1. a single Ru adatom at an A step (with a square microfacet) of Ir(111): DFT-PBEsol (remark: the same calculation in r2SCAN+rVV10 missed its lab check on barriers; functionals disagree on its spin) hopping barrier on the upper terrace 0.392 eV, hopping barrier along the step's foot 1.216 eV, barrier for descending the step by a hop, from its upper edge 0.730 eV, Ehrlich-Schwoebel barrier by a hop (descent saddle less terrace saddle) 0.079 eV, barrier for descending the step by exchange, from its upper edge 0.614 eV, Ehrlich-Schwoebel barrier by exchange (descent saddle less terrace saddle) -0.037 eV
2. one adsorbed Rh atom at an A-type step (square microfacet) of Rh(111) with an alternating Rh–Mn step edge: DFT-PBEsol (remark: the same calculation in r2SCAN+rVV10 missed its lab check on barriers; the adatom is metastable, as it's lower once it enters or rearranges the surface; the added element's arrangement is assumed) hopping barrier on the upper terrace 0.183 eV, hopping barrier along the step's foot 0.874 eV, Ehrlich-Schwoebel barrier by a hop (descent saddle less terrace saddle) 0.494 eV, Ehrlich-Schwoebel barrier by exchange (descent saddle less terrace saddle) -0.230 eV